DFT (r2SCAN) gives monoclinic Pb6S5 (No. 12) a formation energy of -0.52 eV per atom.
SOGGA predicts that tetragonal V2Co4PtGeSi4 (No. 107) (at p = 10 GPa) has a magnetic moment of 0.17 μB per atom.
DFT (PBEsol) gives orthorhombic Fe14AlSi (No. 65) a volume of 10.9 Å³ per atom.
SCAN gives monoclinic HfSnSe2Te2 (No. 6) ((001) in-plane biaxial strain of -2%) a calculated band gap of 0.00 eV.
vdW-DF-cx predicts that trigonal Lu3PBi2 (No. 164) has a density of states within about 0.2 eV of the Fermi level of 0.225 states/eV per atom.
r²SCAN+SOC predicts that monoclinic hafnium sesquioxide (No. 12) has a density of states within about 0.2 eV of the Fermi level of 0.324 states/eV per atom.
PET-MAD-S 1.6 (machine-learned potential) gives monoclinic Be2HgZnTeSe3 (No. 8) ((001) in-plane biaxial strain of +0.8%) an energy relative to the unstrained cell of 0.886 meV/atom and a mean in-plane stress, positive in tension of 0.787 GPa.
DFT (LDA) predicts that tetragonal HfFe2In (No. 123) (remark: without LO-TO splitting) has a highest zone-center phonon of 267 cm⁻¹.
MACE-MPA-0 (machine-learned potential) predicts that monoclinic K2OsO2F4 (No. 12) (remark: without LO-TO splitting) has a highest zone-center phonon of 973 cm⁻¹.
DFT (LDA) gives tetragonal Ti2MnFe (No. 123) (33% unlike-species pairs, P4/mmm ordering) a magnetic moment of 0.08 μB per atom.
PBEsol+DMFT gives monoclinic Cu3Fe2Co (No. 6) a largest lasting moment of a d shell in the paramagnet of 2.074 μB and a largest instantaneous moment of a d shell of 2.478 μB.
SevenNet-0+D3(BJ) (machine-learned potential) gives tetragonal Ba2Ag2ZnO2Se2 (No. 139) a shear modulus (Hill average) of 27.89 GPa, a Young's modulus (Hill average) of 73.08 GPa, an elastic constant C11 of 108.7 GPa, an elastic constant C12 of 70.25 GPa, an elastic constant C13 of 46.79 GPa and an elastic constant C33 of 66.45 GPa.
PET-MAD-S 1.6 (machine-learned potential) predicts that Cu3AsS4 (P-43m) (-2% biaxial strain in the (111) plane) has an energy relative to the unstrained cell of 6.666 meV/atom and a mean in-plane stress, positive in tension of -3.043 GPa.
MS-PBEl predicts that MoRu8 (I4/mmm) has a density of states within about 0.2 eV of the Fermi level of 1.061 states/eV per atom.
PET-MAD-S 1.6 (machine-learned potential) predicts that trigonal In2TiF6 (No. 164) (ε_[1-100] = +0.8%, uniaxial) has an energy relative to the unstrained cell of 0.103 meV/atom and a uniaxial stress, positive in tension of 0.220 GPa.
r²SCAN+rVV10 predicts that Lu3PdNi2 (P4/mmm) (-2% biaxial strain in the (100) plane) has a density of states within about 0.2 eV of the Fermi level of 0.556 states/eV per atom, an energy relative to the unstrained cell of 8.142 meV/atom and a mean in-plane stress, positive in tension of -3.694 GPa.
DFT (r2SCAN) gives orthorhombic KAlTe2 (No. 66) an energy relative to the C2/c structure of 32.47 meV/atom and a hole mass (harmonic mean over directions) of 1.013 m_e.
AM05 predicts that MgHg3S4 (R3m) (+0.8% biaxial strain in the (0001) plane) has a volume of 25.2 Å³ per atom.
DFT (r2SCAN) predicts that trigonal MgZn7O8 (No. 156) has a formation energy of -1.82 eV per atom.
DFT (r2SCAN) gives orthorhombic Cu2CdSiO4 (No. 40) a density of 5.729 g/cm³, a mean distance to the nearest neighbour of 1.813 Å, a lattice constant a of 5.719 Å, a lattice constant b of 5.792 Å, a lattice constant c of 11.61 Å and a mean distance from the O site to its first shell of neighbours of 1.981 Å.
PET-OMat-S (machine-learned potential) predicts that monoclinic Zr4Mo3 (No. 12) has a formation energy of 0.01 eV per atom.
HSE12s predicts that LaPdZn (Pnma) (+1% uniaxial strain along [001]) has a volume of 22.1 Å³ per atom.
DFT (PBEsol) gives monoclinic In4HgS3 (No. 13) a volume of 23.0 Å³ per atom.
hybrid DFT (HSE06) gives C24H10F24N10Co2 (P-1) (remark: doubtful: it includes the strain energy of another functional's geometry) a formation energy of -0.79 eV per atom.